[r2SCAN meta-GGA] Nb2WSi3C6 in P3m1, neutral carbon vacancy defect (VC) (site 5 of 6), 48-atom host supercell: mean outward shift of the defect site's first shell of neighbours = -0.248 Å, largest shift of a host atom = 0.276 Å
[r2SCAN meta-GGA] vacancy-ordered double perovskite Rb2TeI6 in P4/mnc, neutral iodine-on-tellurium antisite defect (ITe), 36-atom host supercell: mean outward shift of the defect site's first shell of neighbours = 0.113 Å, largest shift of a host atom = 0.369 Å
[r²SCAN+D3(BJ)] WMo3S4Se4 in P-6m2, neutral selenium-on-molybdenum antisite defect (SeMo) (next to 6 S), 36-atom host supercell: mean outward shift of the defect site's first shell of neighbours = 0.129 Å, largest shift of a host atom = 0.175 Å
[HSE06 hybrid DFT] InGa4Al3N8 (indium gallium aluminum nitride) in Pm, neutral gallium-on-indium antisite defect (GaIn), 64-atom host supercell: mean outward shift of the defect site's first shell of neighbours = -0.149 Å, largest shift of a host atom = 0.156 Å
[r2SCAN meta-GGA] Sc5SiTe5 in P-1, neutral scandium vacancy defect (VSc) (site 2 of 3), 33-atom host supercell: mean outward shift of the defect site's first shell of neighbours = 0.006 Å, largest shift of a host atom = 0.093 Å
[r2SCAN meta-GGA] Au3Cu7 intermetallic in P-1, neutral copper vacancy defect (VCu) (site 4 of 4), 30-atom host supercell: mean outward shift of the defect site's first shell of neighbours = -0.017 Å, largest shift of a host atom = 0.078 Å
[DFT (PBEsol)] Cs2NaTiF6 (cesium sodium titanium fluoride) in Fm-3m, neutral cesium vacancy defect (VCs), 30-atom host supercell: mean outward shift of the defect site's first shell of neighbours = 0.047 Å, largest shift of a host atom = 0.160 Å
[r2SCAN meta-GGA] Mg3Pd2Ag3 intermetallic in P-62m, neutral silver vacancy defect (VAg), 24-atom host supercell: mean outward shift of the defect site's first shell of neighbours = -0.015 Å, largest shift of a host atom = 0.087 Å
[r2SCAN meta-GGA] Cd3S2Se in P63mc, neutral selenium vacancy defect (VSe), 36-atom host supercell: mean outward shift of the defect site's first shell of neighbours = -0.501 Å, largest shift of a host atom = 0.516 Å
[r2SCAN meta-GGA] MgZn6Te7 (magnesium zinc telluride) in R3m, neutral zinc vacancy defect (VZn) (site 5 of 6), 42-atom host supercell: mean outward shift of the defect site's first shell of neighbours = -0.126 Å, largest shift of a host atom = 0.142 Å
[r2SCAN meta-GGA] Ti2FeCoSb2 (titanium iron cobalt antimonide) in P-4m2, neutral cobalt-on-iron antisite defect (CoFe), 24-atom host supercell: mean outward shift of the defect site's first shell of neighbours = -0.017 Å, largest shift of a host atom = 0.024 Å
[r2SCAN meta-GGA] MgZr3Pd12 in P4/mmm, neutral Zr vacancy (site 2 of 2), 32-atom cell: mean outward shift of the defect site's first shell of neighbours = -0.038 Å, largest shift of a host atom = 0.167 Å
[r2SCAN meta-GGA] LaYIn6 intermetallic in P-6m2, neutral indium vacancy defect (VIn) (site 1 of 2), 24-atom host supercell: mean outward shift of the defect site's first shell of neighbours = -0.029 Å, largest shift of a host atom = 0.107 Å
[DFT (PBEsol)] UFe8Al4 in C2/m, neutral U-on-Fe antisite (site 1 of 2), 26-atom cell (remark: doubtful): mean outward shift of the defect site's first shell of neighbours = 0.083 Å, largest shift of a host atom = 0.269 Å
[r2SCAN meta-GGA] ScAgCr2O8 (scandium silver chromium oxide) in I-4m2, neutral chromium vacancy defect (VCr) (site 1 of 2), 36-atom host supercell: mean outward shift of the defect site's first shell of neighbours = -0.108 Å, largest shift of a host atom = 1.056 Å
[r2SCAN meta-GGA] ZrNb2MoN4 in P3m1, neutral Zr vacancy, 32-atom cell: mean outward shift of the defect site's first shell of neighbours = 0.020 Å, largest shift of a host atom = 0.076 Å
[r2SCAN meta-GGA] Ta8Nb5 intermetallic in P-1, neutral niobium-on-tantalum antisite defect (NbTa) (site 4 of 4), 26-atom host supercell: mean outward shift of the defect site's first shell of neighbours = 0.003 Å, largest shift of a host atom = 0.024 Å
[r2SCAN meta-GGA] Ta4InC2As in P-6m2, neutral arsenic vacancy defect (VAs), 32-atom host supercell: mean outward shift of the defect site's first shell of neighbours = -0.015 Å, largest shift of a host atom = 0.065 Å
[r²SCAN+D3(BJ)] SnPt3S4Se4 in P3m1, neutral tin vacancy defect (VSn), 48-atom host supercell: mean outward shift of the defect site's first shell of neighbours = 0.001 Å, largest shift of a host atom = 0.462 Å
[r2SCAN meta-GGA] Na2IrF6 (sodium iridium fluoride) in P-31m, neutral sodium vacancy defect (VNa), 27-atom host supercell: mean outward shift of the defect site's first shell of neighbours = 0.071 Å, largest shift of a host atom = 0.326 Å
[r2SCAN meta-GGA] Sc4Ir2In in R-3m, neutral Sc vacancy (10-fold site), 49-atom cell: mean outward shift of the defect site's first shell of neighbours = -0.279 Å, largest shift of a host atom = 0.659 Å
[r2SCAN meta-GGA] ZrTi2VN4 in F222, neutral V vacancy, 32-atom cell: mean outward shift of the defect site's first shell of neighbours = 0.102 Å, largest shift of a host atom = 0.119 Å
[r2SCAN meta-GGA] Y2ScAlN4 (yttrium scandium aluminum nitride) in I-4, neutral scandium-on-yttrium antisite defect (ScY) (site 1 of 2), 40-atom host supercell: mean outward shift of the defect site's first shell of neighbours = -0.132 Å, largest shift of a host atom = 0.139 Å
[HSE06 hybrid DFT] HgZnTe2 (mercury zinc telluride) in P1, neutral tellurium vacancy defect (VTe) (site 1 of 6), 24-atom host supercell: mean outward shift of the defect site's first shell of neighbours = -0.278 Å, largest shift of a host atom = 2.825 Å
[DFT (PBEsol)] RuGa intermetallic in P4/mmm, neutral ruthenium-on-gallium antisite defect (RuGa), -1.5% biaxial strain in the (001) plane, 32-atom supercell: mean outward shift of the defect site's first shell of neighbours = 0.013 Å, largest shift of a host atom = 0.026 Å
[r²SCAN+rVV10] Sn2PtS2Se4 in P3m1, neutral Se vacancy (site 3 of 4), 63-atom cell: mean outward shift of the defect site's first shell of neighbours = -0.023 Å, largest shift of a host atom = 0.055 Å
[r2SCAN meta-GGA] Mg4RhPd2Au intermetallic in R-3m, neutral magnesium-on-rhodium antisite defect (MgRh), 32-atom host supercell: mean outward shift of the defect site's first shell of neighbours = 0.138 Å, largest shift of a host atom = 0.152 Å
[r2SCAN meta-GGA] CdHg2ZnTe4 in P-4m2, neutral Te vacancy (next to 2 Hg and 2 Zn), 32-atom cell: mean outward shift of the defect site's first shell of neighbours = -0.184 Å, largest shift of a host atom = 0.941 Å
[r2SCAN meta-GGA] YScRhPt intermetallic in P4mm, neutral yttrium-on-scandium antisite defect (YSc), 32-atom host supercell: mean outward shift of the defect site's first shell of neighbours = 0.074 Å, largest shift of a host atom = 0.087 Å
[r2SCAN meta-GGA] B2 WMo in Pm-3m, neutral tungsten vacancy defect (VW), 32-atom host supercell: mean outward shift of the defect site's first shell of neighbours = -0.014 Å, largest shift of a host atom = 0.029 Å
[r2SCAN meta-GGA] ZrPt6Cu intermetallic in P4/mmm, neutral copper-on-platinum antisite defect (CuPt) (next to 4 Cu and 8 Pt), 32-atom host supercell: mean outward shift of the defect site's first shell of neighbours = -0.025 Å, largest shift of a host atom = 0.029 Å
[r2SCAN meta-GGA] Mg2ZnGa9 in P4/mmm, neutral Mg vacancy, 24-atom cell: mean outward shift of the defect site's first shell of neighbours = -0.095 Å, largest shift of a host atom = 0.295 Å